First-principles data

BaMgHfSe4 [P4/nbm] / PET-OMAD-S+D3(BJ) (machine-learned potential) / heat of formation: -1.4 eV/atom
Al3In2N3P2 [R3m, rhombohedral] / DFT-r2SCAN / heat of formation: -0.5 eV/atom
AlCuPdRh [F-43m, cubic] / DFT-HSE06 / heat of formation: -0.8 eV/atom
HfY2As3 [P-3m1, trigonal] / BEEF-vdW / heat of formation: -1.3 eV/atom
Fe2LiIO6 [R3, rhombohedral] / DFT (LDA) (remark: doubtful: it includes the strain energy of another functional's geometry) / heat of formation: -1.3 eV/atom
SnAl3Pd2 [Pn-3m, cubic] / MS2 (remark: doubtful: it includes the strain energy of another functional's geometry) / heat of formation: -0.6 eV/atom
VNbW2Te8 [Imm2, orthorhombic] / PET-OMat-S (machine-learned potential) (remark: doubtful: it includes the strain energy of another functional's geometry) / heat of formation: -0.2 eV/atom
HfCu2Ba2Se4S [Cm, monoclinic] / SOGGA / heat of formation: -1.3 eV/atom
ZnV3C2 [P63/mmc, hexagonal] / DFT-PBEsol / heat of formation: -0.5 eV/atom
WMo2AlC2 [P63/mmc] / DFT-HSE06 (remark: doubtful: it includes the strain energy of another functional's geometry) / heat of formation: 0.0 eV/atom
YScIn2N4 [C2/m] / DFT (LDA) (remark: doubtful: it includes the strain energy of another functional's geometry) / heat of formation: -1.1 eV/atom
CdBa2O3 [C2/c, monoclinic] / r2SCAN+D3(BJ) (remark: doubtful: it includes the strain energy of another functional's geometry) / heat of formation: -2.3 eV/atom